Calculated properties

Within ωB97M-V//ωB97X-D3(BJ), gaseous RuF(CO)4 (name: tetracarbonylfluororuthenium) is found to have a ground-state spin multiplicity (2S + 1) of 2.
Within ωB97M(2)//PBE0-D3(BJ), the gas-phase reaction Sn(CH2SiMe3)Cl3 → SnCl3 + CH2SiMe3 is found to have a bond dissociation enthalpy (BDE) at 298 K of 303.6 kJ mol⁻¹.
Within CCSD(T)//ωB97X-D3(BJ), the SiH3N(CH2)(CH3) + CH4 abstraction channel of the gas-phase SiH3N(CH3)2 + CH3 reaction (remark: the same calculation in ωB97M-V missed its lab check on activation energies) is found to have an enthalpy barrier at 298 K with respect to the free reactants on the doublet potential energy surface of 40.1 kJ mol⁻¹.
La-vacancy-assisted migration of La-site Zn in A-type lanthanum oxide (path: the lowest for long-range travel within one plane, charge -4) was studied in r²SCAN (remark: the pair may not be bound; a rival form or path lies close; not checked against measurements), where its pressure derivative of the migration barrier, dE_m/dP equals 5.5 Å³, its slope of migration energy vs. tensile biaxial strain in the (001) plane equals 110 meV/%, its lower limit over orientations of the slope of hopping barrier versus tensile strain, uniaxial loading along [100] equals -12 meV/% and its maximum strain derivative of the migration barrier over orientations, uniaxial stress along [100] (tensile strain positive) equals 54 meV/%.